Simulation summary

* amorphous In-Ga oxide (In:Ga = 1:1), In atom (bonded to 6 O; to 5 O without the defect; 2.47 Å from the defect) at interstitial H (charge -1; as a hydroxyl; nearest metals Ga at 2.4 Å, In at 2.5 Å, In at 2.6 Å, Ga at 3.1 Å and In at 3.2 Å): HSE06 on r2SCAN geometries (remark: such values missed their lab check, which had only other elements; a learned potential made the glass; metals trap two of the electrons, and in HSE06 such forms are almost never as stable as charge +1; includes a lasting rearrangement of the glass; the sign means little, as η is near 1) quadrupole coupling constant C_Q of ¹¹⁵In -187 MHz
* amorphous In-Zn-O with In:Zn = 5:1, In atom (bonded to 6 O at 2.12 to 2.28 Å), defect-free, quenched sample 7: r2SCAN (remark: such values missed their lab check, which had only other elements; a learned potential made the glass) quadrupole coupling constant C_Q of ¹¹⁵In -147 MHz, asymmetry ηQ of the quadrupole coupling tensor 0.14
* amorphous In2O3, In atom (bonded to 6 O; 2.60 Å from the defect) at interstitial H (charge -1; as a hydroxyl; nearest metals In at 2.5 Å, In at 2.6 Å, In at 2.8 Å, In at 2.9 Å and In at 3.3 Å): HSE06 on r2SCAN geometries (remark: such values missed their lab check, which had only other elements; a learned potential made the glass; it may ionize in a larger cell; metals trap two of the electrons, and in HSE06 such forms are almost never as stable as charge +1) quadrupole coupling constant C_Q of ¹¹⁵In -217 MHz
* amorphous In-Ga-O with In:Ga = 2:1, In atom (bonded to 6 O; 3.89 Å from the defect) at an O vacancy (charge +2; the missing O was bonded to 2 In and 1 Ga; nearest metals In at 2.2 Å, In at 2.2 Å, Ga at 2.9 Å, In at 3.1 Å and Ga at 3.2 Å): r2SCAN (remark: such values missed their lab check, which had only other elements; a learned potential made the glass) quadrupole coupling constant C_Q of ¹¹⁵In -393 MHz, asymmetry ηQ of the quadrupole coupling tensor 0.43
* amorphous phase of In-Ga-Zn-O with 5:1:3 cation stoichiometry, In atom (bonded to 6 O; 3.95 Å from the defect) at an O vacancy with one H 2.5 Å away (charge -1; as H on metal; the missing O was bonded to 2 In, 1 Ga and 1 Zn; the metals nearest to the vacant site are In at 1.8 Å, In at 1.9 Å, In at 2.7 Å, In at 3.3 Å and Ga at 3.6 Å): LAK on r2SCAN geometries (remark: such values missed their lab check, which had only other elements; a learned potential made the glass; it may ionize in a larger cell; metals trap two of the electrons, and in HSE06 such forms are almost never as stable as charge +1) quadrupole coupling constant C_Q of ¹¹⁵In -232 MHz
* amorphous In-Ga-O with In:Ga = 1:5, In atom (bonded to 5 O; 2.32 Å from the defect) at an O vacancy holding two H (charge +2; as one H on metal and a hydroxyl; the missing O was bonded to 1 In and 2 Ga; nearest metals Ga at 1.8 Å, Ga at 1.9 Å, In at 2.3 Å, Ga at 3.1 Å and Ga at 3.3 Å): LAK on r2SCAN geometries (remark: such values missed their lab check, which had only other elements; a learned potential made the glass) quadrupole coupling constant C_Q of ¹¹⁵In -114 MHz
* amorphous InGaZnO4 (cooled at 3 K/ps), In atom (bonded to 6 O at 2.07 to 2.30 Å), defect-free, quenched sample 6: r2SCAN (remark: such values missed their lab check, which had only other elements; a learned potential made the glass) quadrupole coupling constant C_Q of ¹¹⁵In 237 MHz, asymmetry ηQ of the quadrupole coupling tensor 0.61
* amorphous In-Ga oxide (In:Ga = 1:2), In atom (with a share of the trapped electrons; neighbours O at 2.17 and 2.18 Å; nearest metal In at 3.08 Å; 2.49 Å from the defect) at an O vacancy holding one H (charge -1; as H on metal; the missing O was bonded to 2 In and 1 Ga; nearest metals Ga at 1.6 Å, In at 2.4 Å, In at 2.5 Å, Ga at 3.2 Å and Ga at 3.4 Å): LAK on r2SCAN geometries (remark: such values missed their lab check, which had only other elements; a learned potential made the glass; metals trap two of the electrons, and in HSE06 such forms are almost never as stable as charge +1; includes a lasting rearrangement of the glass; the sign means little, as η is near 1) quadrupole coupling constant C_Q of ¹¹⁵In 397 MHz, asymmetry ηQ of the quadrupole coupling tensor 0.90
* amorphous phase of In-Ga-Zn-O with 1:1:2 cation stoichiometry, In atom (bonded to 6 O; 3.68 Å from the defect) at an O vacancy (charge 0; the missing O was bonded to 1 In, 1 Ga and 2 Zn; nearest metals Ga at 1.6 Å, In at 1.6 Å, Zn at 2.7 Å, Zn at 2.9 Å and Ga at 3.1 Å): r2SCAN (remark: such values missed their lab check, which had only other elements; a learned potential made the glass) quadrupole coupling constant C_Q of ¹¹⁵In -170 MHz, asymmetry ηQ of the quadrupole coupling tensor 0.78
* amorphous In-Ga-O with In:Ga = 3:1, In atom (bonded to 6 O at 2.03 to 2.52 Å), defect-free, quenched sample 8: r2SCAN (remark: such values missed their lab check, which had only other elements; a learned potential made the glass) quadrupole coupling constant C_Q of ¹¹⁵In -372 MHz, asymmetry ηQ of the quadrupole coupling tensor 0.53
* amorphous phase of In-Ga-Zn-O with 3:2:1 cation stoichiometry, In atom (bonded to 6 O at 2.10 to 2.63 Å), defect-free, quenched sample 3: r2SCAN (remark: such values missed their lab check, which had only other elements; a learned potential made the glass) quadrupole coupling constant C_Q of ¹¹⁵In 265 MHz, asymmetry ηQ of the quadrupole coupling tensor 0.23
* amorphous In-Ga-Zn oxide (In:Ga:Zn = 1:2:1), In atom (bonded to 5 O; 3.98 Å from the defect) at an O vacancy with one H 3.9 Å away (charge -1; as H on metal; the missing O was bonded to 2 Ga and 1 Zn; the metals nearest to the vacant site are Ga at 1.3 Å, Ga at 2.1 Å, In at 2.1 Å, Ga at 3.3 Å and Ga at 3.4 Å): LAK on r2SCAN geometries (remark: such values missed their lab check, which had only other elements; a learned potential made the glass; metals trap two of the electrons, and in HSE06 such forms are almost never as stable as charge +1; the sign means little, as η is near 1) quadrupole coupling constant C_Q of ¹¹⁵In -74 MHz
* amorphous phase of In-Ga-Zn-O with 4:1:1 cation stoichiometry, In atom (neighbours O at 2.08, 2.10, 2.14, 2.17 and 2.21 Å; nearest metal Zn at 3.16 Å; 2.41 Å from the defect) at an O vacancy (charge +2; the missing O was bonded to 2 In and 1 Ga; nearest metals Ga at 2.2 Å, In at 2.3 Å, In at 2.4 Å, Zn at 3.0 Å and In at 3.0 Å): r2SCAN (remark: such values missed their lab check, which had only other elements; a learned potential made the glass; includes a lasting rearrangement of the glass) quadrupole coupling constant C_Q of ¹¹⁵In 256 MHz, asymmetry ηQ of the quadrupole coupling tensor 0.54
* amorphous phase of In-Ga-Zn-O with 3:1:1 cation stoichiometry, In atom (bonded to 5 O at 2.04 to 2.29 Å), defect-free, quenched sample 8: HSE06 on r2SCAN geometries (remark: such values missed their lab check, which had only other elements; a learned potential made the glass) quadrupole coupling constant C_Q of ¹¹⁵In -207 MHz
* amorphous phase of In-Ga-Zn-O with 10:1:1 cation stoichiometry, In atom (bonded to 6 O at 2.12 to 2.50 Å) (the lower in coupling of 2 such), defect-free, quenched sample 6: HSE06 on r2SCAN geometries (remark: such values missed their lab check, which had only other elements; a learned potential made the glass) quadrupole coupling constant C_Q of ¹¹⁵In -259 MHz
* amorphous phase of In-Ga-Zn-O with 2:1:2 cation stoichiometry, In atom (bonded to 5 O; 3.16 Å from the defect) at interstitial H (charge +1; as a hydroxyl; nearest metals Zn at 2.5 Å, Zn at 2.5 Å, Ga at 2.5 Å, In at 2.7 Å and In at 3.2 Å): HSE06 on r2SCAN geometries (remark: such values missed their lab check, which had only other elements; a learned potential made the glass) quadrupole coupling constant C_Q of ¹¹⁵In -274 MHz
* amorphous phase of In-Ga-Zn-O with 1:4:1 cation stoichiometry, In atom (bonded to 5 O; 3.79 Å from the defect) at interstitial H (charge +1; as a hydroxyl; nearest metals Ga at 2.3 Å, Ga at 2.4 Å, Ga at 2.7 Å, Ga at 3.0 Å and Ga at 3.0 Å): r2SCAN (remark: such values missed their lab check, which had only other elements; a learned potential made the glass) quadrupole coupling constant C_Q of ¹¹⁵In 118 MHz, asymmetry ηQ of the quadrupole coupling tensor 0.86
* amorphous phase of In-Ga-Zn-O with 5:1:6 cation stoichiometry, In atom (bonded to 6 O; 2.55 Å from the defect) at interstitial H (charge +1; as a hydroxyl; nearest metals In at 2.6 Å, In at 2.7 Å, In at 2.7 Å, Zn at 2.9 Å and Ga at 2.9 Å): LAK on r2SCAN geometries (remark: such values missed their lab check, which had only other elements; a learned potential made the glass; includes a lasting rearrangement of the glass) quadrupole coupling constant C_Q of ¹¹⁵In 127 MHz
* amorphous In-Zn-O with In:Zn = 2:1, In atom (bonded to 6 O at 2.07 to 2.37 Å), defect-free, quenched sample 6: HSE06 on r2SCAN geometries (remark: such values missed their lab check, which had only other elements; a learned potential made the glass) quadrupole coupling constant C_Q of ¹¹⁵In -272 MHz
* amorphous In-Zn-O with In:Zn = 1:1, In atom (bonded to 5 O and 1 H; to 5 O without the defect; 1.92 Å from the defect) at interstitial H (charge -1; as H on metal; nearest metals Zn at 1.7 Å, In at 1.9 Å, Zn at 2.9 Å, Zn at 3.3 Å and Zn at 3.4 Å): HSE06 on r2SCAN geometries (remark: such values missed their lab check, which had only other elements; a learned potential made the glass; usually not the lowest form at this charge; includes a lasting rearrangement of the glass) quadrupole coupling constant C_Q of ¹¹⁵In 265 MHz
* amorphous In-Zn oxide (In:Zn = 1:3), In atom (bonded to 6 O; 2.88 Å from the defect) at interstitial H (charge +1; as a hydroxyl; nearest metals Zn at 2.3 Å, Zn at 2.4 Å, In at 2.6 Å, In at 2.8 Å and In at 2.9 Å): r2SCAN (remark: such values missed their lab check, which had only other elements; a learned potential made the glass) quadrupole coupling constant C_Q of ¹¹⁵In 247 MHz, asymmetry ηQ of the quadrupole coupling tensor 0.82
* amorphous In-Ga-Zn oxide (In:Ga:Zn = 3:1:2), In atom (bonded to 6 O; 3.85 Å from the defect) at an O vacancy with one H 3.6 Å away (charge -1; as H on metal; the missing O was bonded to 3 In and 1 Ga; the metals nearest to the vacant site are Zn at 1.5 Å, Ga at 1.6 Å, In at 2.5 Å, Zn at 2.8 Å and Zn at 3.5 Å): LAK on r2SCAN geometries (remark: such values missed their lab check, which had only other elements; a learned potential made the glass; it may ionize in a larger cell; metals trap two of the electrons, and in HSE06 such forms are almost never as stable as charge +1) quadrupole coupling constant C_Q of ¹¹⁵In -247 MHz
* amorphous phase of In-Ga-Zn-O with 2:3:1 cation stoichiometry, In atom (neighbours O at 2.09, 2.11, 2.13, 2.19 and 2.19 Å; nearest metal Zn at 3.38 Å; 2.41 Å from the defect) at an O vacancy (charge +2; the missing O was bonded to 4 In; nearest metals In at 2.2 Å, In at 2.4 Å, In at 2.6 Å, Ga at 2.7 Å and In at 2.8 Å): r2SCAN (remark: such values missed their lab check, which had only other elements; a learned potential made the glass) quadrupole coupling constant C_Q of ¹¹⁵In 254 MHz, asymmetry ηQ of the quadrupole coupling tensor 0.67
* amorphous phase of In-Ga-Zn-O with 2:1:3 cation stoichiometry, In atom (bonded to 6 O; 2.65 Å from the defect) at interstitial H (charge +1; as a hydroxyl; nearest metals In at 2.5 Å, In at 2.7 Å, In at 2.8 Å, Zn at 2.9 Å and Zn at 3.1 Å): r2SCAN (remark: such values missed their lab check, which had only other elements; a learned potential made the glass) quadrupole coupling constant C_Q of ¹¹⁵In 341 MHz, asymmetry ηQ of the quadrupole coupling tensor 0.24
* amorphous phase of In-Ga-Zn-O with 1:1:4 cation stoichiometry, In atom (bonded to 6 O; 3.77 Å from the defect) at an O vacancy holding one H (charge -1; as H on metal; the missing O was bonded to 1 In and 3 Zn; nearest metals Zn at 1.7 Å, Zn at 1.9 Å, Zn at 2.0 Å, In at 2.4 Å and Zn at 3.6 Å): HSE06 on r2SCAN geometries (remark: such values missed their lab check, which had only other elements; a learned potential made the glass; it may ionize in a larger cell; metals trap two of the electrons, and in HSE06 such forms are almost never as stable as charge +1; includes a lasting rearrangement of the glass) quadrupole coupling constant C_Q of ¹¹⁵In 261 MHz